Computed values

Task: estimate the HSE12s result for AuCd2SnBi (P3m1).
Answer: calculated band gap 0.00 eV

Q: What does HSEsol give for hexagonal CdAuP (P63/mmc, No. 194) (fixed CaAuP cell)?
A: The calculated band gap is 0.00 eV.

Task: estimate the HSE06+D3(BJ) result for Pt3ZrTeSe7 (P3m1) (at 1.5 GPa).
Answer: calculated band gap 0.00 eV

Q: What does PBEsol+SOC give for hexagonal HoSeH (P-6m2, No. 187) (remark: not the ground state)?
A: The calculated band gap is 0.00 eV.

Q: What does AM05 give for cubic Li2MgSn (F-43m, No. 216)?
A: The calculated band gap is 0.00 eV.

Q: What does DD-PBE0 give for LuNbO4 (I41/amd)?
A: The calculated band gap is 6.42 eV.

Task: estimate the r2SCAN result for tetragonal IrMn (P4/mmm, No. 123) ((001) plane strained biaxially by +1.5%).
Answer: calculated band gap 0.00 eV

Task: estimate the r2SCAN+rVV10 result for trigonal Mg2TeCl2 (P-3m1, No. 164).
Answer: calculated band gap 1.76 eV

Task: estimate the GW (G₀W₀@LDA) result for monoclinic SrAuO2 (C2/m, No. 12) (under uniaxial strain of -1.5% in the [010] direction).
Answer: calculated band gap 3.07 eV

Q: What does HSE06 give for trigonal InAlAs2 (P3m1, No. 156) ((11-20) plane strained biaxially by -3%)?
A: The calculated band gap is 1.49 eV.

Q: What does PBEsol give for tetragonal Pb2CdSnS4 (P4mm, No. 99) ((001) plane strained biaxially by +0.5%)?
A: The calculated band gap is 0.00 eV.

Q: What does r2SCAN give for tetragonal AlIrLi2 (I4/mmm, No. 139) (fixed MgIrLi2 cell)?
A: The calculated band gap is 0.00 eV.

Q: What does r2SCAN+D3(BJ) give for orthorhombic ZrTe5 (zirconium pentatelluride) (Cmcm, No. 63) ((001) plane strained biaxially by -1%)?
A: The calculated band gap is 0.00 eV.
Experimentally, ZrTe5 (Cmcm) has a band gap of 0.01 eV (single crystal, approximate, chemical vapour transport grown, resistivity peak at 145 K).

Q: What does DD-RSH-CAM give for triclinic C17H15NO4 (P1, No. 1) (external pressure of 3 GPa)?
A: The calculated band gap is 4.62 eV.

Q: What does HSE06+D3 give for thiourea (CH4N2S) phase VI (Pnma)?
A: The calculated band gap is 4.64 eV.

Task: estimate the HSEsol result for tetragonal Hf5Mn4Cu (P4/mmm, No. 123) (under uniaxial strain of +2.4% in the [110] direction).
Answer: calculated band gap 0.00 eV

Q: What does M08-HX give for monoclinic Cs3RbRhO4 (Cm, No. 8) (under +5.4% shear between [010] and [100])?
A: The calculated band gap is 5.07 eV.

Task: estimate the HSE06+D3(BJ) result for S (P21/c) (-1.2% biaxial strain in the (100) plane).
Answer: calculated band gap 3.29 eV
Experimentally, unstrained S (native sulfur, Fddd) has a band gap of 2.6 eV (approximate).

Q: What does HSE06 give for tetragonal MgZnSe2 (I-42d, No. 122)?
A: The calculated band gap is 3.06 eV.

Task: estimate the QSGW result for rutile magnesium difluoride.
Answer: calculated band gap 13.78 eV
When it is measured, the band gap is 12.0 eV.

Q: What does PBEsol give for orthorhombic Zn3Hg2S4Te (Imm2, No. 44) ((001) plane strained biaxially by -0.8%)?
A: The calculated band gap is 0.00 eV.

Task: estimate the HSE06 result for trigonal NaLiZnO2 (P3m1, No. 156) (under uniaxial strain of -1.2% in the [0001] direction).
Answer: calculated band gap 3.40 eV

Q: What does r2SCAN give for trigonal SnPdTe3Se (P3m1, No. 156) ((0001) plane strained biaxially by +1.5%)?
A: The calculated band gap is 0.00 eV.

Task: estimate the PBEsol+D3(BJ) result for orthorhombic In4NAs3 (Pmm2, No. 25) (fixed In4NP3 cell).
Answer: calculated band gap 0.00 eV